Computed values

Fe1 Ga1 Li2 O4 [#10] by r2SCAN+U → volumetric mass density 4.70 g/cm³, energy relative to the most stable decomposition products 39 meV/atom